HF-mediated In–As bond scission in the InAs model cluster In(OH)2(H2O)-AsH2 in water, 2 additional explicit H₂O, etchant at 1 mol L⁻¹, path starting with binding of the new group at the metal center by ωB97M-V/C-PCM//B3LYP-D4 (remark: this method missed its lab check; includes the metal's uptake of water; the metal may hold too few waters) -> Gibbs free energy of the reactant complex relative to the separated reactants at 25 °C -16.1 kJ/mol, first transition-state free energy referenced to the reactants at infinite separation (indium–fluorine bond formation, 25 °C) -1.8 kJ/mol, G(first intermediate) − G(separated reactants) at 25 °C (intermediate with the bond intact and a new non-water group on the metal) -38.8 kJ/mol, G(TS2, 2 H transfers) − G(separated reactants) at 25 °C 80.6 kJ/mol, free energy of intermediate 2, with the bond unbroken and a new non-aqua ligand on the metal centre, relative to the isolated reactants at 25 °C 19.7 kJ/mol, Gibbs free energy change from the isolated reactants to transition state 3 (indium–arsenic bond scission) at 25 °C 17.6 kJ/mol